Simulation summary

r2SCAN+rVV10 run on tetragonal BaSb₂Sn [I4/mcm, #140], 121Sb Mössbauer spectrum finished: Sb isomer shift relative to InSb = -0.50 mm/s, e²qQ for Sb = 16.57 mm/s, EFG tensor eigenvalue Vzz for Sb = -37.8 ×10²¹ V/m², Sb quadrupolar asymmetry parameter ηQ = 0.43
r2SCAN+rVV10 run on cubic BiS₈Sb₄ [F4̄3m, #216], 121Sb Mössbauer spectrum finished: Sb isomer shift relative to InSb = -7.60 mm/s, e²qQ for Sb = 1.69 mm/s, EFG tensor eigenvalue Vzz for Sb = -3.84 ×10²¹ V/m², Sb quadrupolar asymmetry parameter ηQ = 0.00
r2SCAN run on CsSbTeO6 [P312], 121Sb Mössbauer spectrum finished: Sb isomer shift relative to InSb = 7.76 mm/s, e²qQ for Sb = -1.98 mm/s, EFG tensor eigenvalue Vzz for Sb = 4.52 ×10²¹ V/m², Sb quadrupolar asymmetry parameter ηQ = 0.00
r2SCAN run on trigonal AcK₃O₆Sb₂ [P3̄m1, #164], 121Sb Mössbauer spectrum finished: Sb isomer shift relative to InSb = 0.52 mm/s, e²qQ for Sb = 13.95 mm/s, EFG tensor eigenvalue Vzz for Sb = -31.8 ×10²¹ V/m², Sb quadrupolar asymmetry parameter ηQ = 0.00
r2SCAN+rVV10 run on monoclinic S₂SbSeSn₄ [P2/m, #10], 121Sb Mössbauer spectrum finished: Sb isomer shift relative to InSb = -0.11 mm/s, e²qQ for Sb = -1.54 mm/s, EFG tensor eigenvalue Vzz for Sb = 3.52 ×10²¹ V/m², Sb quadrupolar asymmetry parameter ηQ = 0.09
r2SCAN+rVV10 run on orthorhombic HgRa₂Sb₂ [Ibam, #72], 121Sb Mössbauer spectrum finished: Sb isomer shift relative to InSb = 0.48 mm/s, e²qQ for Sb = 9.69 mm/s, EFG tensor eigenvalue Vzz for Sb = -22.1 ×10²¹ V/m², Sb quadrupolar asymmetry parameter ηQ = 0.18
r2SCAN run on tetragonal Ga₂SbSc₅ [I4/mcm, #140], 121Sb Mössbauer spectrum finished: Sb isomer shift relative to InSb = 1.91 mm/s, e²qQ for Sb = -1.15 mm/s, EFG tensor eigenvalue Vzz for Sb = 2.62 ×10²¹ V/m², Sb quadrupolar asymmetry parameter ηQ = 0.00
r2SCAN run on trigonal BaO₆RhSb [P312, #149], 121Sb Mössbauer spectrum finished: Sb isomer shift relative to InSb = 6.96 mm/s, e²qQ for Sb = -1.85 mm/s, EFG tensor eigenvalue Vzz for Sb = 4.22 ×10²¹ V/m², Sb quadrupolar asymmetry parameter ηQ = 0.00
r2SCAN+rVV10 run on tetragonal BaLi₂Sb₂ [I4/mmm, #139], 121Sb Mössbauer spectrum finished: Sb isomer shift relative to InSb = 0.88 mm/s, e²qQ for Sb = -19.51 mm/s, EFG tensor eigenvalue Vzz for Sb = 44.5 ×10²¹ V/m², Sb quadrupolar asymmetry parameter ηQ = 0.00
r2SCAN run on orthorhombic RuSbTi [Pnma, #62], 121Sb Mössbauer spectrum finished: Sb isomer shift relative to InSb = 2.61 mm/s, e²qQ for Sb = 1.21 mm/s, EFG tensor eigenvalue Vzz for Sb = -2.76 ×10²¹ V/m², Sb quadrupolar asymmetry parameter ηQ = 0.21
r2SCAN+rVV10 run on Y4SbTe7 [P-4m2], 121Sb Mössbauer spectrum finished: Sb isomer shift relative to InSb = -1.96 mm/s, e²qQ for Sb = 17.73 mm/s, EFG tensor eigenvalue Vzz for Sb = -40.4 ×10²¹ V/m², Sb quadrupolar asymmetry parameter ηQ = 0.00
r2SCAN run on hexagonal PdPrSb [P6₃/mmc, #194], 121Sb Mössbauer spectrum finished: Sb isomer shift relative to InSb = 2.12 mm/s, e²qQ for Sb = 3.46 mm/s, EFG tensor eigenvalue Vzz for Sb = -7.88 ×10²¹ V/m², Sb quadrupolar asymmetry parameter ηQ = 0.00
r2SCAN run on orthorhombic Mo₅SbV₆ [Immm, #71], 121Sb Mössbauer spectrum finished: Sb isomer shift relative to InSb = 3.28 mm/s, e²qQ for Sb = -1.76 mm/s, EFG tensor eigenvalue Vzz for Sb = 4.01 ×10²¹ V/m², Sb quadrupolar asymmetry parameter ηQ = 0.39
r2SCAN+rVV10 run on Ba8SbP4 [C2/m], 121Sb Mössbauer spectrum finished: Sb isomer shift relative to InSb = 0.71 mm/s, e²qQ for Sb = 6.71 mm/s, EFG tensor eigenvalue Vzz for Sb = -15.3 ×10²¹ V/m², Sb quadrupolar asymmetry parameter ηQ = 0.14
r2SCAN run on tetragonal FeO₄Sb [I4̄m2, #119], 121Sb Mössbauer spectrum finished: Sb isomer shift relative to InSb = 8.19 mm/s, e²qQ for Sb = 5.39 mm/s, EFG tensor eigenvalue Vzz for Sb = -12.3 ×10²¹ V/m², Sb quadrupolar asymmetry parameter ηQ = 0.00
r2SCAN run on cubic Ru₇Sb₆Yb₄ [Im3̄m, #229], 121Sb Mössbauer spectrum finished: Sb isomer shift relative to InSb = 2.10 mm/s, e²qQ for Sb = -0.55 mm/s, EFG tensor eigenvalue Vzz for Sb = 1.26 ×10²¹ V/m², Sb quadrupolar asymmetry parameter ηQ = 0.00
r2SCAN+rVV10 run on hexagonal SbTe₃Ti₃ [P6₃/m, #176], 121Sb Mössbauer spectrum finished: Sb isomer shift relative to InSb = 1.08 mm/s, e²qQ for Sb = -1.26 mm/s, EFG tensor eigenvalue Vzz for Sb = 2.87 ×10²¹ V/m², Sb quadrupolar asymmetry parameter ηQ = 0.27
r2SCAN run on rhombohedral Au₃In₃Sb [R3̄, #148], 121Sb Mössbauer spectrum finished: Sb isomer shift relative to InSb = -3.26 mm/s, e²qQ for Sb = 5.89 mm/s, EFG tensor eigenvalue Vzz for Sb = -13.4 ×10²¹ V/m², Sb quadrupolar asymmetry parameter ηQ = 0.00
r2SCAN run on monoclinic F₅MgSb [P2₁/c, #14], 121Sb Mössbauer spectrum finished: Sb isomer shift relative to InSb = -8.23 mm/s, e²qQ for Sb = 10.30 mm/s, EFG tensor eigenvalue Vzz for Sb = -23.5 ×10²¹ V/m², Sb quadrupolar asymmetry parameter ηQ = 0.07
r2SCAN run on RhSbS3 [Pnma], 121Sb Mössbauer spectrum finished: Sb isomer shift relative to InSb = -5.41 mm/s, e²qQ for Sb = 10.84 mm/s, EFG tensor eigenvalue Vzz for Sb = -24.7 ×10²¹ V/m², Sb quadrupolar asymmetry parameter ηQ = 0.14
r2SCAN run on tetragonal SbTiZn [P4/nmm, #129], 121Sb Mössbauer spectrum finished: Sb isomer shift relative to InSb = 0.80 mm/s, e²qQ for Sb = 4.77 mm/s, EFG tensor eigenvalue Vzz for Sb = -10.9 ×10²¹ V/m², Sb quadrupolar asymmetry parameter ηQ = 0.00
r2SCAN run on SrVSbO6 [P-31c], 121Sb Mössbauer spectrum finished: Sb isomer shift relative to InSb = 7.80 mm/s, e²qQ for Sb = -0.77 mm/s, EFG tensor eigenvalue Vzz for Sb = 1.75 ×10²¹ V/m², Sb quadrupolar asymmetry parameter ηQ = 0.00
r2SCAN run on half-Heusler MnPdSb [F-43m], 121Sb Mössbauer spectrum finished: Sb isomer shift relative to InSb = 1.16 mm/s, e²qQ for Sb = 0.00 mm/s
r2SCAN run on LaRh2GeSb [P4/nmm], 121Sb Mössbauer spectrum finished: Sb isomer shift relative to InSb = 1.98 mm/s, e²qQ for Sb = 1.53 mm/s, EFG tensor eigenvalue Vzz for Sb = -3.50 ×10²¹ V/m², Sb quadrupolar asymmetry parameter ηQ = 0.00